Simulation summary

Calculations on the bond-breaking step MoCl4* → MoCl3* + Cl* on boron-precovered molybdenum (110), 23.2 B nm⁻² (surface cell area 1.12 nm²) with harmonic transition-state theory on r2SCAN+rVV10//rev-vdW-DF2 (remark: the same calculation in rev-vdW-DF2 missed its lab check on clean surfaces' barriers; the barrier may be too low, as DFT didn't follow the whole path; may be too fast, as any rise to the separated fragments isn't counted) yield a log10 of the reactive sticking coefficient at 300 °C of 0.0.